DFT results

compound & space group & system & method & remark & result \\
\hline
clean tungsten (110) surface & - & reaction MoF6 → MoF5* + F* at a full inhibitor layer of 3-hexyne (bound by hexyne → C6H9* + ½ H2; 3.4 per nm²), less one molecule per cell,, 1.48 nm² cell & rev-vdW-DF2//r2SCAN+rVV10 & not checked against measurements; an unconfirmed saddle & energy of the transition state with respect to the separated reactants -2.45 eV; surface reaction barrier starting from the adsorbed state 0.13 eV; transition-state energy difference between the inhibited and uninhibited surfaces (inhibited − uninhibited, each at its best site) 0.16 eV \\
β-ZrF4(100) with one added ZrF4 unit & - & ligand transfer F* + SiHCl(CH3)2 → Cl* + SiHF(CH3)2, which hands Cl to the added Zr atom (originally bonded to 6 F), 1.54 nm² cell & rev-vdW-DF2//r2SCAN+rVV10 & r2SCAN+rVV10 missed its lab check on barriers; a lower path may exist & E(TS) − E(adsorbed state) 0.65 eV; ETS − E_separated reactants 0.10 eV; backward barrier from the adsorbed product state 0.84 eV; highest overall barrier between any state and a later state, with the desorption step counted 0.68 eV \\
4H-SiC & P6₃mc, No. 186 & F interstitial defect next to an O interstitial defect, 4H polytype, charge 0, spin 1/2, about Cs symmetry, nucleus: Si with 1 O at 1.76 Å and 4 C at 1.83 to 2.22 Å, 2.22 Å from the atom with the most spin & PBEsol on HSE06 geometries & this charge is never the stable one; the isotropic part lacks core polarization & isotropic ²⁹Si hyperfine parameter A_iso 8.34 MHz; anisotropic ²⁹Si hyperfine constant b (A∥ = a + 2b) -1.66 MHz \\
amorphous oxide of In and Ga in the atomic ratio 2:1 & - & O atom (neighbours In at 2.17 Å (which has 5 O), In at 2.18 Å (6 O), In at 2.22 Å (5 O), In at 2.29 Å (6 O); 3.82 Å from the defect) at an O vacancy holding one H (charge 0; as H on metal; the missing O was bonded to 2 In and 1 Ga; nearest metals In at 1.9 Å, In at 2.0 Å, Ga at 2.7 Å, In at 3.4 Å and In at 3.6 Å) & r²SCAN & a learned potential made the glass; it may ionize in a larger cell; this form is never the stable one in HSE06 & spin-up minus spin-down s-electron count in the atomic PAW sphere 0.007 electrons; atomic p spin population (PAW sphere) 0.063 electrons \\
wurtzite GaN & - & Au incorporated on the Ga sublattice, charge +1, 3 unpaired electrons, no free-carrier scattering, 1e20 defects/cm³, averaged over directions & HSE06 (partly with r2SCAN force constants) + T-matrix and Boltzmann transport & the same calculation in r2SCAN missed its lab check on dopants that give free carriers; the defect's scattering is probably a little low; leaves out scattering by the defect's spin or reorientation; from a small supercell, whose images affect the defect strongly & lattice thermal conductivity κL at 300 K including only the force-constant perturbation of the defect 140 W/(m K) \\
Cl abstraction from adsorbed SiCl₂OC(CH₃)(CHC(CH₃)(O)), giving SiClOC(CH₃)(CHC(CH₃)(O))* + Cl*, on Co/Si-terminated CoSi(100) & - & - & harmonic transition-state theory on RPBE//rev-vdW-DF2 & - & log10 of the forward rate constant in s⁻¹ at 200 °C 7.6; log10 of the forward rate constant in s⁻¹ at 300 °C 8.6; log10 of the forward rate constant in s⁻¹ at 400 °C 9.3; 300 °C reverse rate constant per site at unit coverages, log10(k/s⁻¹) 13.1 \\
Al/Sc-terminated L12 Al3Sc(100) with a flat, clean surface & - & primitive surface cell & PBEsol + Boltzmann transport & the same calculation in r2SCAN missed its lab check on pure metals & 1 − p, with p the Fuchs specularity parameter (0 for specular reflection) 0.005; resistivity increase due to surface scattering times film thickness, per surface, for thick films 0.12 μΩ cm nm; 1 - p, unrelaxed (0 for a specular surface) 0.007; thickness-normalised excess resistivity Δρ·d for one surface of a thick film, 100% diffuse scattering 26.62 μΩ cm nm \\
bare, unpassivated (110) RuAl & - & Cl atom (in Cl2MoO2; bonded to Mo) of reacted MoO2Cl2 (split into Cl2MoO (on Al and Ru) and O (on Al and Ru)), coverage 1.00 per nm² & r2SCAN+rVV10 & other products may be lower & Cl-Mo bond distance 2.29 Å; height h above the top non-H atom of the adsorbate-free slab 3.7 Å \\